A (10-10) slab of BaIrRh2In4 [R-3m] (d_slab = 5.2 Å) was studied in PBEsol, where its density of electronic states g(E) within roughly 0.2 eV on either side of the Fermi level equals 0.500 states/eV per atom.